Simulation summary

crystal; space group; case; functional; remark; DOS near EF (about ±0.4 eV) [states/eV per atom]
PtPd2; P-3m1, no. 164; neutral point defect V_Pt, 24-atom host supercell; PBE+D3(BJ)-ATM; doubtful; 1.504
PbSnSe2Te; R3m; I substituting for Te, 1 in 7; rVV10; -; 0.503